DFT results

clean (110) surface of molybdenum, one impact of a neutral 5 eV F atom, perpendicular incidence, nominal impact point 0.1 Å from the topmost Mo, incidence axis 0.10 Å from Mo in the top layer and 1.47 Å from Mo 2.1 Å below that layer, T_s = 0 K, depth zero at the host's topmost atom and increasing into the bulk by r2SCAN molecular dynamics (remark: the total energy wasn't well conserved; one trajectory, not a mean) => lattice kinetic energy of the slab at time 1.1 fs 0.00 eV, lattice kinetic energy of the slab at time 8.1 fs 0.02 eV, lattice kinetic energy of the slab at time 14.6 fs 0.05 eV, lattice kinetic energy of the slab at time 21.1 fs 0.92 eV, lattice kinetic energy of the slab at time 26.3 fs 3.46 eV, lattice kinetic energy of the slab at time 34.7 fs 2.86 eV
diffusion of the Co vacancy along the coincidence interface of Si-terminated CoSi2(111) with N-terminated WC-type TaN(0001), 7:12 surface unit cells, twist angle 10.9°, in-plane strain in TaN of -2.2% and -2.2% by RPBE (remark: the same calculation in r2SCAN missed its lab check; an idealized interface; a lower structure may exist; the clean interface may be only metastable) => segregation energy of the defect from the CoSi2 lattice interior (negative = trapped at the boundary) -1.29 eV
amorphous In-Ga-Zn oxide (In:Ga:Zn = 3:2:1), O atom (bonded to 3 In; 3.53 Å from the defect) at interstitial H (charge +1; as a hydroxyl; nearest metals Ga at 2.4 Å, In at 2.6 Å, In at 2.9 Å, In at 2.9 Å and In at 3.1 Å) by HSE06 on r2SCAN geometries (remark: such values missed their lab check; a learned potential made the glass; includes a lasting rearrangement of the glass) => C_Q(¹⁷O) 5.25 MHz
PdAl in P2_13, grain-boundary-free, perfectly rough surfaces (p = 0), orientationally averaged by r2SCAN with spin–orbit coupling + a Boltzmann size-effect model (remark: not checked against measurements; its bulk resistivity comes from a calculation that missed its lab check; leaves out conduction by topological surface states) => electrical resistivity at T = 295 K for a square cross-section interconnect line with 5 nm width 50.2 μΩ-cm, electrical resistivity at T = 295 K for a square cross-section interconnect line with 10 nm width 31.8 μΩ-cm, electrical resistivity at T = 295 K for a square cross-section interconnect line with 20 nm width 22.4 μΩ-cm, electrical resistivity at T = 295 K for a square cross-section interconnect line with 50 nm width 16.8 μΩ-cm
amorphous In-Ga-Zn oxide (In:Ga:Zn = 2:1:2), Ga atom (bonded to 4 O at 1.83 to 1.88 Å), defect-free, quenched sample 2 by LAK on r2SCAN geometries (remark: such values missed their lab check; a learned potential made the glass) => ⁷¹Ga quadrupolar coupling constant C_Q 21.9 MHz
an isolated pair of neutral Os atoms, lowest electronic state found, spin-unrestricted by scalar-relativistic Hartree-Fock (remark: unlike r2SCAN's) => net number of unpaired electrons at 0.5 Å 0.00, net number of unpaired electrons at 1 Å 6, net number of unpaired electrons at 1.1 Å 6, net number of unpaired electrons at 1.2 Å 6, net number of unpaired electrons at 1.8 Å 4, net number of unpaired electrons at 2 Å 8
aqueous conversion of [La(NO3)(H2O)7]²⁺ (square antiprismatic, singlet, ligand bound by 1 O) to [La(NO3)(H2O)7]²⁺ (capped square antiprismatic, singlet, ligand bound by 2 O), ligand, in any protonation state: nitrate by PBE0-D3(BJ)/SMD//B3LYP-D4 with no outer waters (remark: not checked against measurements) => standard Gibbs energy difference (products − reactants) at 25 °C -6.3 kJ mol⁻¹
unpassivated silicon (100) in the p(2×2) tilted-dimer structure, C atom (in C2H5; bonded to 2 H and C, and to Si of the surface) of reacted AlEt3 (split into C4H10Al (on Si) and C2H5 (on Si)), surface concentration Γ = 0.85 nm⁻² by r2SCAN ΔSCF on r2SCAN+rVV10 geometries (remark: not checked against measurements; other products may be lower) => ΔBE(C 1s) vs. C bonded to 2 H, C and Al in AlEt3(g) -0.39 eV, initial-state part of the C 1s shift (relative to C bonded to 2 H, C and Al in gaseous AlEt3) 1.45 eV, final-state (screening) part of the C 1s shift (relative to C bonded to 2 H, C and Al in gaseous AlEt3) -1.84 eV